Calculated properties

crystal	space group	theory	calculated smallest direct gap [eV]	experimental value
trigonal GaInP2	P3m1	HSE06@PBE	1.454	Ga0.5In0.5P (alloy, F-43m): band gap 1.9 eV (298 K, direct, random alloy (disordered Ga/In))